Calculated properties

Pt(111) [Fm-3m] contact to BiTaO4(010) [Pnna] by r²SCAN+rVV10 with HSE06 band edges (remark: this method failed a lab check: a barrier's change between two metals on one substrate) => barrier height ΦBn 2.61 eV, barrier height ΦBp 1.60 eV
P63/mmc Ta3AlC2(0001) on R-3m KLaTe2(0001) by r²SCAN+rVV10 with HSE06 band edges (remark: this method failed a lab check: a barrier's change between two metals on one substrate) => barrier height ΦBn 2.01 eV, barrier height ΦBp -0.0536 eV
Pt(110) [Fm-3m] contact to Bi2S3(100) [Pnma] by r²SCAN+rVV10 with HSE06 band edges (remark: this method failed a lab check: a barrier's change between two metals on one substrate) => barrier height ΦBn -0.0636 eV, barrier height ΦBp 1.69 eV
1L InSe/Cr(110) interface by r²SCAN+rVV10 with HSE06 band edges (remark: the sheet didn't stay whole; this method failed a lab check: a barrier's change between two contacts, against spectra) => barrier height ΦBn 0.807 eV, barrier height ΦBp 1.60 eV
Au(110) [Fm-3m] contact to PbTiO3(100) [P4mm] by r²SCAN+rVV10 with HSE06 band edges (remark: this method failed a lab check: a barrier's change between two metals on one substrate) => barrier height ΦBn 1.23 eV, barrier height ΦBp 1.63 eV
Tm(0001) [P63/mmc] contact to Pr2O3(0001) [P-3m1], fit 2 by r²SCAN+rVV10 with HSE06 band edges (remark: this method failed a lab check: a barrier's change between two metals on one substrate; 4f levels left out) => barrier height ΦBn 0.728 eV, barrier height ΦBp 4.47 eV
P21/m Nb2Se3(10-1) on Fm-3m NaF(100) by r²SCAN+rVV10 with HSE06 band edges (remark: this method failed a lab check: a barrier's change between two metals on one substrate) => barrier height ΦBn 4.23 eV, barrier height ΦBp 4.61 eV
NiSi2 contact on InAlAs2(001) by r²SCAN with HSE06 band edges (remark: this method failed a lab check: a barrier's change between two contacts on one III–V crystal; this method failed a lab check: a barrier's change between two nitrides or other such compounds on Si or Ge) => barrier height ΦBn 0.673 eV, barrier height ΦBp 0.687 eV